Calculated properties

NaCl-type CaO with 4 Zn substituted for Ca per 16 formula units, one fully relaxed SQS supercell, Cm symmetry, apc ≤ bpc ≤ cpc by DFT-LDA (remark: the same calculation in r2SCAN+rVV10 missed its lab check; functionals give different space groups; the cell is polar, so this may be a frozen ferroelectric's response) => polar soft-mode frequency ωSM along a 70 1/cm, soft-mode wavenumber along b 70 1/cm, ω_soft (E ∥ c) 59 1/cm, relative contribution of the soft mode to the lattice dielectric constant along a 0.32, soft-mode share of the b-axis lattice permittivity 0.32, soft-mode fraction of the ionic dielectric constant along c 0.16
the reaction SiF2N(CH3)2* → N(CH3)2* + SiF2* on Si-terminated ZrSi2(021) (axes c < a < b) by rev-vdW-DF2 (remark: not checked against measurements) => energy change of the surface reaction, each species adsorbed on its own -0.44 eV